DFT results

| compound | symmetry | system | functional | unit-cell parameter a [Å] | c-axis lattice parameter [Å] | mass density [g cm⁻³] | average distance from each atom to its closest neighbor [Å] | d_min(Sb–first shell) [Å] | longest Sb bond length in the first coordination shell [Å] | expt. |
|---|---|---|---|---|---|---|---|---|---|---|
| wurtzite aluminium antimonide | P6₃mc | -2.4% biaxial strain in the (0001) plane | PBE | 4.289 | 7.314 | 4.239 | 2.656 | 2.656 | 2.697 | unstrained AlSb (zincblende, F-43m): density 4.22 g/cm³ |